Computed values

1. Sr2AgGa (Amm2, No. 38): DFT-HSE06 average DOS within approximately ±0.4 eV of the Fermi level 0.646 states/eV per atom
2. PtSeTe (P-3m1): rVV10 average DOS within approximately ±0.4 eV of the Fermi level 0.381 states/eV per atom